First-principles data

Within LDA, BiGeSbSe4 in R3m ((0001) in-plane biaxial strain of +1.5%, no out-of-plane cell relaxation) is found to have a density of states within about 0.2 eV of the Fermi level of 0.370 states/eV per atom.